Computed values

crystal, space group, method, result
NaSe₂Y, R3̄m, r²SCAN, density 4.38 g cm⁻³; signed distance to the hull of all other phases (positive above) -147 meV per atom; E_coh per atom 4.56 eV/atom
Ga₃Rh, P4₂/mnm, r²SCAN, net magnetization 0.00 μB/atom
KNaSe, P-62m, r²SCAN+rVV10, enthalpy of formation -1.28 eV/atom
N₆V₂Y₃, I4/mmm, r²SCAN, calculated Eg 0.00 eV